First-principles data

Within r²SCAN+rVV10 with HSE06 band edges, BiBrTe on CdPSe3 (remark: this method failed a lab check: barrier for holes) is found to have a hole barrier from the lower sheet into the upper of -0.313 eV.
the SiH/MoTeS vdW heterojunction was studied in r²SCAN+rVV10 with HSE06 band edges (remark: this method failed a lab check: barrier for holes), where its hole barrier from the lower sheet into the upper equals -0.693 eV.
Within r²SCAN+rVV10 with HSE06 band edges, the magnesium iodide/tungsten sulfoselenide vdW heterojunction (remark: this method failed a lab check: barrier for holes) is found to have a hole barrier from the lower sheet into the upper of 0.869 eV.
Within r²SCAN+rVV10 with HSE06 band edges, PtTeSe on MoSe2 (remark: this method failed a lab check: barrier for holes) is found to have a hole barrier from the lower sheet into the upper of -0.0405 eV.
the gallium selenide/WSTe vdW heterojunction was studied in r²SCAN+rVV10 with HSE06 band edges (remark: this method failed a lab check: barrier for holes), where its hole barrier from the lower sheet into the upper equals 1.67 eV.
the Mo<sub>0.5</sub>W<sub>0.5</sub>Te<sub>2</sub>/SiH vdW heterojunction was studied in r²SCAN+rVV10 with HSE06 band edges (remark: this method failed a lab check: barrier for holes), where its hole barrier from the lower sheet into the upper equals -0.652 eV.
SnO on HgI2 was studied in r²SCAN+rVV10 with HSE06 band edges (remark: this method failed a lab check: barrier for holes), where its hole barrier from the lower sheet into the upper equals -0.282 eV.
Within r²SCAN+rVV10 with HSE06 band edges, the tin monoxide/platinum diselenide vdW heterojunction (remark: this method failed a lab check: barrier for holes) is found to have a hole barrier from the lower sheet into the upper of 0.448 eV.
Within r²SCAN+rVV10 with HSE06 band edges, the lanthanum oxyiodide/SiH vdW heterojunction (remark: this method failed a lab check: barrier for holes) is found to have a hole barrier from the lower sheet into the upper of 1.42 eV.
the Sb<sub>2</sub>Te<sub>2</sub>Se/tungsten diselenide vdW heterojunction was studied in r²SCAN+rVV10 with HSE06 band edges (remark: this method failed a lab check: barrier for holes), where its hole barrier from the lower sheet into the upper equals -0.0733 eV.
the HfSSe/hafnium disulfide vdW heterojunction was studied in r²SCAN+rVV10 with HSE06 band edges (remark: this method failed a lab check: barrier for holes), where its hole barrier from the lower sheet into the upper equals -0.674 eV.
TiNBr on PtSe2 was studied in r²SCAN+rVV10 with HSE06 band edges (remark: this method failed a lab check: barrier for holes), where its hole barrier from the lower sheet into the upper equals 1.10 eV.
Within r²SCAN+rVV10 with HSE06 band edges, the In2Se3-oct/germanium monosulfide vdW heterojunction (remark: unreliable, as it has next to no gap; this method failed a lab check: barrier for holes) is found to have a hole barrier from the lower sheet into the upper of 1.14 eV.
the BiClTe/molybdenum diselenide vdW heterojunction was studied in r²SCAN+rVV10 with HSE06 band edges (remark: this method failed a lab check: barrier for holes), where its hole barrier from the lower sheet into the upper equals 0.342 eV.
Within r²SCAN+rVV10 with HSE06 band edges, the hafnium disulfide/bismuth triiodide vdW heterojunction (remark: this method failed a lab check: barrier for holes) is found to have a hole barrier from the lower sheet into the upper of 0.0664 eV.
the Mo<sub>0.5</sub>W<sub>0.5</sub>S<sub>2</sub>/PtSeTe vdW heterojunction was studied in r²SCAN+rVV10 with HSE06 band edges (remark: this method failed a lab check: barrier for holes), where its hole barrier from the lower sheet into the upper equals 1.15 eV.